{"compound": "freestanding (112)-oriented tetragonal Hf0.5Zr0.5O2 (P42/nmc) thin film with a thickness of 8 cation layers", "system": "top and bottom each with 3 replacement(s) of one O by 2 F per 37 Å² cell, alternating atomic layers of Hf and Zr, (hkl) in the 3.6 × 3.6 × 5.2 Å setting", "method": "r2SCAN+rVV10", "remark": "not checked against measurements; the film left that phase as it relaxed, and what it became depends on the search", "average metal–oxygen bond distance for surface O bonded to 3 cations [Å]": 2.05, "mean Bader charge of 3-coordinate oxygen at the surface [e]": -1.30}
{"compound": "M-phase (P21/c) ZrO2 (-111) film with 5 layers of metal ions and vacuum on both sides", "system": "3 H2O adsorbed on each surface per 44 Å² cell", "method": "r2SCAN+rVV10", "remark": "not checked against measurements", "average metal–oxygen bond distance for surface O bonded to 3 cations [Å]": 2.13, "mean Bader charge of 3-coordinate oxygen at the surface [e]": -1.32, "average metal–oxygen bond distance for surface O bonded to 4 cations [Å]": 2.19, "mean Bader charge of 4-coordinate oxygen at the surface [e]": -1.36, "mean cation–OH bond distance for 1-fold coordinated OH at the surface [Å]": 2.21, "⟨q_Bader⟩ of μ_1-OH at the surface [e]": -0.71}
{"compound": "free-standing HfO2 slab (parent phase: antipolar orthorhombic Pbca, orientation: (211), cation layers: 5)", "system": "hkl in the 10.0 × 5.2 × 5.0 Å cell setting, 4 H2O/89 Å² adsorbed on each face", "method": "r2SCAN+rVV10", "remark": "not checked against measurements; sensitive to the arrangement of H", "average bond length of 3-fold coordinated O at the surface with the higher vacuum level [Å]": 2.13, "mean atoms-in-molecules (AIM) charge per O atom bonded to 3 cations at the face whose vacuum level lies higher [e]": -1.32, "average bond length of 4-fold coordinated O at the surface with the higher vacuum level [Å]": 2.17, "mean atoms-in-molecules (AIM) charge per O atom bonded to 4 cations at the face whose vacuum level lies higher [e]": -1.34, "average bond distance d_avg on the higher-vacuum-level face for OH coordinated by 1 cation [Å]": 2.09, "average OH Bader charge on the termination with the higher vacuum level (species bound to 1 cation) [e]": -0.67}